TiGe3 (I4/mmm) by GGA-PBEsol -> density of states within about 0.2 eV of the Fermi energy 0.612 states/eV per atom, mean magnitude of the group velocity on the Fermi surface 4.593 10⁵ m/s
Al2CuPt3 (P3m1) by rMS-RPBEl -> density of states within about 0.2 eV of the Fermi energy 0.485 states/eV per atom